Calculated properties

formula & space group & functional & result \\
\hline
K$_3$NpO$_4$(O$_2$) & #14 & hybrid DFT (HSE06) & calculated direct band gap 2.52 eV; calculated energy gap including spin-orbit interaction 2.31 eV; calculated smallest direct gap including spin–orbit coupling (SOC) 2.37 eV \\
Cs3YSc2Se6 & C2/m & hybrid DFT (HSE06) & calculated direct band gap 2.87 eV; calculated energy gap including spin-orbit interaction 2.17 eV; calculated smallest direct gap including spin–orbit coupling (SOC) 2.83 eV \\
C$_{28}$H$_{24}$O$_4$ & #2 & hybrid DFT (HSE06) & calculated direct band gap 3.11 eV; calculated energy gap including spin-orbit interaction 3.08 eV \\
Ra$_2$CuO$_2$Cl & #166 & hybrid DFT (HSE06) & calculated direct band gap 3.75 eV; calculated energy gap including spin-orbit interaction 3.52 eV; calculated smallest direct gap including spin–orbit coupling (SOC) 3.72 eV \\